We ran r2SCAN+SOC on a vanadium dopant on a hafnium site in Hf2Au (#139) ((001)-oriented, in-plane biaxial strain of -0.75%, 1 of 18 sites doped) and found that its density of states N(E) averaged over approximately E_F ± 0.4 eV is 0.487 states/eV per atom.
We ran DFT (PBEsol) on alpha-Ti (P63/mmc) and found that its density of states N(E) averaged over approximately E_F ± 0.4 eV is 1.310 states/eV per atom.
When In2GaSb3 (#156) is calculated with DFT (r2SCAN), the density of states N(E) averaged over approximately E_F ± 0.4 eV is 0.056 states/eV per atom.
When YPdAl (P31m) is calculated with LAK, the density of states N(E) averaged over approximately E_F ± 0.4 eV is 0.621 states/eV per atom.
When a neutral Fe-on-Co antisite in Sr2FeCoO6 (Fm-3m) (40-atom cell) is calculated with DFT (LDA), the density of states N(E) averaged over approximately E_F ± 0.4 eV is 0.330 states/eV per atom, the spin polarization P close to the Fermi level is -44.95 % and the maximum local spin moment is 2.429 μ_B.
When a neutral carbon vacancy (site 2 of 3) in Si2CGe (#8) (36-atom supercell) is calculated with DFT (r2SCAN), the density of states N(E) averaged over approximately E_F ± 0.4 eV is 0.140 states/eV per atom.
We ran DFT (r2SCAN) on a selenium dopant on an antimony site (next to 4 In) in In4AlN2Sb3 (#8) (1 out of 9) and found that its density of states N(E) averaged over approximately E_F ± 0.4 eV is 0.180 states/eV per atom.
We ran DFT (PBE) on the neutral hydrogen interstitial in Ti5Ge3 (#193) (32-atom supercell) and found that its density of states N(E) averaged over approximately E_F ± 0.4 eV is 0.805 states/eV per atom.
We ran PBE+D3(BJ) on a neutral selenium vacancy in TaMo3S6Se2 (#44) (24-atom supercell) and found that its density of states N(E) averaged over approximately E_F ± 0.4 eV is 0.305 states/eV per atom.
We ran DFT (PBE) on Ni substituting for In in InAg3O2 (R-3m) (1 in 4) and found that its density of states N(E) averaged over approximately E_F ± 0.4 eV is 0.223 states/eV per atom, its spin polarization P close to the Fermi level is -53.93 %, its net spin magnetisation per cell is 0.676 μ_B and its maximum local spin moment is 0.576 μ_B.
When a neutral gold vacancy in Au (27-atom supercell) is calculated with DFT (LDA), the density of states N(E) averaged over approximately E_F ± 0.4 eV is 0.238 states/eV per atom.
When a neutral Ag vacancy (site 2 of 2) in LiAg (P3m1) (36-atom cell) is calculated with BLYP, the density of states N(E) averaged over approximately E_F ± 0.4 eV is 0.340 states/eV per atom.